First-principles data

With r2SCAN+rVV10, we obtain for rhombohedral SrLa2Y5NiBi6S2 [R3m] a ΔH_f of -1.37 eV per atom. Calculations on hexagonal Mo3Ir3Ga [P6_3/m] with r2SCAN+rVV10 yield a volume per atom of 14.6 Å³ per atom. Calculations on orthorhombic ZnBe2Se3 [Imm2] with HSE06 yield a N_v*K* for holes (HSE06) of 1.2, a smallest eigenvalue of the HSE06 hole effective mass tensor of 0.27 m₀, a maximum effective mass of holes over all directions with the HSE06 hybrid functional of 1.57 m₀, a minimum vertical separation between the two highest valence bands near the VBM (HSE06) of 0.07 eV, an assured valence-band Fermi surface complexity factor N_v*K* from HSE06 of 1.2 and an assured hole density-of-states effective mass (HSE06) of 0.58 m₀. Calculations on He at an interstitial site (He(i)) in orthorhombic dialuminium titanium pentaoxide [Amm2] with r2SCAN yield a binding energy of a single interstitial He atom of -0.59 eV, an excess volume of the cell with one added He atom over the pristine cell of 1.4 Å³ and a change in total magnetic moment of the cell on adding one He atom of 0.00 Bohr magnetons. Calculations on tetragonal Hf2CuGe3Te [P4/nmm] with r2SCAN+rVV10 yield a rigidity modulus of 52 GPa and a Young's modulus of 123 GPa. With r2SCAN+rVV10, we obtain for Na3TlF6 [P21/c] a rigidity modulus of 20 GPa and a Young's modulus of 52 GPa. Calculations on a substitutional As impurity at the Te site (As(Te)) in tetragonal HgBe7Te8 [P-42m] with r2SCAN, against HSE06's band edges yield an energy of the defect's acceptor level (E_VBM = 0) of 0.22 eV and a depth of the deepest CTL from the closest band edge of 0.22 eV. Calculations on La3CSb [P4/mbm] with r2SCAN yield a crystal density of 6.54 g cm⁻³, an energy above the convex hull of competing phases of 49 meV/atom, a cohesive energy (E_coh) of 5.11 eV per atom and a density of states at the Fermi level of 0.73 per eV per atom. Calculations on orthorhombic CuAu2Hg2 [Cmmm] with r2SCAN yield a crystal density of 15.32 g cm⁻³, an energy above the convex hull of competing phases of 53 meV/atom, a cohesive energy (E_coh) of 2.29 eV per atom and a density of states at the Fermi level of 0.29 per eV per atom. With r2SCAN+rVV10, we obtain for KTa4Re2Sb4 [P4/mmm] a crystal density of 10.29 g cm⁻³, an energy above the convex hull of competing phases of 261 meV/atom, a cohesive energy (E_coh) of 5.71 eV per atom and a density of states at the Fermi level of 0.52 per eV per atom. With r2SCAN, we obtain for monoclinic Na2BeSiSe4 [C2] a bulk modulus B of 34 GPa. With r2SCAN, we obtain for cubic Mg2NiPt [Fm-3m] a bulk modulus B of 112 GPa.